DFT results

According to r2SCAN+rVV10, the reaction O-SiHCl2* + H2O2 → O-SiCl2(OH)* + H2O (oxidant's insertion; following O-H* + SiHCl3 → O-SiHCl2* + HCl; the grafted Si is bonded to one O of the surface) on OH-terminated α-cristobalite SiO2(101) with 4.9 OH nm⁻² as single silanols (1.63 nm² supercell) (remark: not checked against measurements) has an E(pre-reaction complex) − E(surface) − E(gas-phase reactant) of -0.72 eV, a reaction energy from separated reactants to separated products of -4.96 eV, a reaction energy ΔE from non-interacting reactants to adsorbed products, desorption not included of -5.11 eV and a desorption energy E_des of the gaseous product of 0.15 eV. According to HSE06-D3(BJ)//r2SCAN+rVV10, the reaction InCH3(g) + H* → InH(CH3)* (insertion in a surface bond) at a surface N atom on H-covered (000-1) surface of InN (three-quarters of the surface atoms H-terminated, A = 1.30 nm² per cell) (remark: not checked against measurements) has an adsorption energy before reaction, E(adsorbed) − E(separated) of -1.52 eV and a product energy referenced to the separated reactants of -0.83 eV. According to ωB97M-V//r2SCAN+rVV10, the ligand transfer F* + Al(CH3)3 → CH3* + AlF(CH3)2, which hands CH3 to the added Zn atom (originally bonded to 5 F) on ZnF2(110) with one added ZnF2 unit (1.65 nm² cell) (remark: not checked against measurements) has an E_ads of the reactant prior to reaction (more negative = stronger binding) of -2.08 eV. At the HSE06-D3(BJ)//r2SCAN+rVV10 level, the reaction C2H4(g) → C2H4* (addition to dangling bonds; one C atom bonds to each site) at two top atoms that face each other across a trough (bare C and bare C) on diamond (110) face with all other surface sites capped by H atoms (1.07 nm² surface cell) (remark: not checked against measurements) shows an adsorption energy before reaction, E(adsorbed) − E(separated) of -0.19 eV and a product energy referenced to the separated reactants of -3.90 eV. According to rev-vdW-DF2//r2SCAN+rVV10, the etch step (*Si)2(*SiF)SiF + CF3(g) → (*Si)(*SiF)SiF(CF3) + *Si• (CF3• breaking the Si-Si back bond) on (100) silicon with a 2×1 dimer reconstruction and every dimer atom singly F-terminated (1.18 nm² surface cell) (remark: not checked against measurements) has an E_ads = E(surface + reactant) − E(surface) − E(reactant) of -0.20 eV and a relative energy of the product (separated reactants = 0) of -0.70 eV. According to RPBE//r2SCAN+rVV10, the reaction InMe3 → InMe2* + Me* (dissociative adsorption) on bare m-ZrO2(-111) (1.33 nm² supercell) (remark: not checked against measurements) has an E(pre-reaction complex) − E(surface) − E(gas-phase reactant) of 0.00 eV, a final-state energy referenced to the separated reactants of 0.17 eV and a reaction energy from infinitely separated reactants to the product, best site found of 0.46 eV. At the RPBE//r2SCAN+rVV10 level, the reaction AsH3(g) → AsH2* + H* (dissociative adsorption; AsH2 goes to the Ga atom and H to the As atom) at two bonded surface atoms (bare Ga and bare As) on clean (110)-oriented In0.5Ga0.5As surface (1.46 nm² surface cell) (remark: not checked against measurements; one random arrangement of the alloy) shows an adsorption energy before reaction, E(adsorbed) − E(separated) of -0.06 eV, a product energy referenced to the separated reactants of 0.35 eV and an E_rxn at the most stable site found (product vs. separated reactants) of -0.11 eV. At the RPBE//r2SCAN+rVV10 level, the etch step (*Ge)(*GeH)2GeH + I(g) → (*Ge)(*GeH)2Ge• + HI(g) (I• taking H) on Ge(110) surface with each topmost Ge atom bonded to one H atom (1.36 nm² surface cell) (remark: not checked against measurements; without the halogen atom's spin-orbit coupling) shows an E_ads = E(surface + reactant) − E(surface) − E(reactant) of -0.44 eV and a reaction energy from separated reactants to separated products of -0.39 eV.